DFT results

HSE run on HgZnO2 [I-42d] finished: calculated largest eigenvalue gap in the neighborhood of the Fermi level = 0.282 eV, calculated energy gap between occupied and unoccupied states = 0.282 eV
GGA-PBEsol run on (10-10)-oriented Ti2Ge surface [P-62m], 6.0 Å film finished: surface energy per unit area = 2.4 J/m^2
DD-PBE0 run on Bi2InS4I [C2/m], As substituting for S (next to 1 Bi and 2 In), 1 in 24 finished: calculated largest eigenvalue gap in the neighborhood of the Fermi level = 0.961 eV, calculated energy gap between occupied and unoccupied states = 0.770 eV, net μ_spin per cell = 1 μ_B, largest on-site spin moment = 0.297 μ_B
r2SCAN+D3(BJ)-ATM+SOC run on (110)-oriented PtAuAg2 surface [Pmm2], 9.2 Å film (remark: doubtful: it includes the strain energy of another functional's geometry) finished: surface energy per unit area = 1.3 J/m^2
GGA-PBEsol run on (001)-oriented KGa surface [Pnma], 12.7 Å film finished: calculated energy gap = 0.0 eV
r²SCAN run on Ir3S8 [R-3], nitrogen at the sulfur position (3-fold site), 1 in 24 finished: mean density of states in a window of roughly ±0.4 eV centred on EF = 0.208 states/eV per atom
SevenNet-l3i5 (machine-learned potential) run on Lu3Ni2PdPb3 [P-62m] finished: shear modulus (VRH average) = 20.85 GPa, polycrystalline Young's modulus (Hill) = 57.73 GPa, elastic modulus C11 = 110.6 GPa, elastic modulus C12 = 74.16 GPa, elastic modulus C13 = 72.71 GPa, elastic modulus C33 = 91.61 GPa
r²SCAN run on LaPd7 [Fm-3m], neutral palladium-on-lanthanum antisite, 32-atom cell finished: avg. 1NN radial relaxation around the defect (+ outward, − inward) = -0.075 Å, greatest distance moved by any host atom = 0.075 Å
GGA-PBEsol run on Y5Sc3As2P6 [R-3m] finished: bulk modulus B0 = 93 GPa
r²SCAN run on Cu2Ag3Al4 [Fmm2] finished: mean atomic volume = 15 A^3/atom
GGA-PBEsol run on In4PAsSb2 [I-42m], neutral arsenic interstitial, 32-atom cell, from the pure elements (remark: doubtful: it includes the strain energy of another functional's geometry) finished: formation energy E_f = 2.0 eV
HSE run on Ba2SrInO [P4/mmm], rubidium at the barium position, 1 in 12 finished: mean density of states in a window of roughly ±0.4 eV centred on EF = 0.489 states/eV per atom
PBEsol+DMFT run on Sr3CaFe4O12 [Amm2], neutral strontium monovacancy (site 3 of 3), 40-atom cell finished: largest screened d-shell local moment in the paramagnetic phase = 3.509 μ_B, max. d-shell μ_inst = 3.705 μ_B
HSE run on galena (PbS) [Fm-3m], Tl substituting for Pb, 1 in 16 finished: calculated largest eigenvalue gap in the neighborhood of the Fermi level = 0.232 eV, calculated energy gap between occupied and unoccupied states = 0.000 eV; vs experiment: undoped PbS (galena, Fm-3m): band gap 0.4 eV
PET-OMAD-S (machine-learned potential) run on Zr6In4AlGa [I4/mmm] finished: bulk modulus B0 = 102 GPa
optB88-vdW run on (001)-oriented HfTiCu surface [P4/nmm], 10.6 Å film finished: calculated energy gap = 0.0 eV
GGA-PBEsol run on (10-10)-oriented YScN2 surface [R-3m], 5.7 Å film finished: surface energy per unit area = 2.8 J/m^2
DFT-LDA run on (100)-oriented CsCdAs surface [P4/nmm], 11.5 Å film (remark: doubtful: the gap is so narrow that the bands may be crossed or inverted) finished: calculated energy gap = 0.1 eV
optB88-vdW run on PbO2 (lead(IV) oxide), (110) slab, about 9 Å thick, with S for the outermost O finished: IP = 6.8 eV
HSE run on Ag2CuAu3I8 [C2] (remark: doubtful: it includes the strain energy of another functional's geometry) finished: ΔHf = -0.2 eV atom⁻¹
GGA-PBEsol run on Al3PAsSb [P3m1] finished: calculated largest eigenvalue gap in the neighborhood of the Fermi level = 0.380 eV, calculated energy gap between occupied and unoccupied states = 0.380 eV
N12 run on Hf2Ni3 [Cmce] finished: ΔHf = -0.4 eV atom⁻¹
r²SCAN run on HfGeSe4 [I4_1/a] finished: mean atomic volume = 23 A^3/atom
r²SCAN run on Mn3Co [P4/mmm], Rh substituting for Co, 1 in 8 (remark: doubtful) finished: mean density of states in a window of roughly ±0.4 eV centred on EF = 0.449 states/eV per atom, spin polarization ratio near the Fermi energy = 12.05 %, net μ_spin per cell = 39.95 μ_B, largest on-site spin moment = 3.654 μ_B
DFT-LDA run on SnZnSe2 [P63mc], sheet, 3 layers (remark: doubtful) finished: IP = 6.3 eV
GGA-PBEsol run on Pb2Cd2SnSe5 [R-3m] finished: mean atomic volume = 25 A^3/atom
GGA-PBEsol run on Sc5CuSe5S3 [Cm] finished: average electron effective mass = 0.64 m0
HSEsol run on CdInSbSe [R3m], (11-20) surface, 13.4 Å film finished: conduction band minimum below the vacuum level = 4.1 eV
r²SCAN run on Fe2TlSe2 [I4/mmm], Zn substituting for Fe, 1 in 10 (remark: doubtful: the cells may differ in a second way, such as a distortion that only some of them made, so their differences needn't come from the stated change) finished: energy of substitution = -1.0 eV
optB88-vdW run on (110)-oriented CaY3Bi4 surface [P2/c], 11.2 Å film (remark: doubtful: it includes the strain energy of another functional's geometry) finished: surface energy per unit area = 0.8 J/m^2
GGA-PBEsol run on Ni2Ga2Al, (11-20) slab, about 8 Å thick (on the ordered crystal's own axes), with Sn for the outermost Al finished: mean density of states in a window of roughly ±0.2 eV centred on EF = 0.420 states/eV per atom
r²SCAN run on cubic perovskite ScRh3B, neutral rhodium interstitial, 35-atom cell finished: greatest distance moved by any host atom = 1.219 Å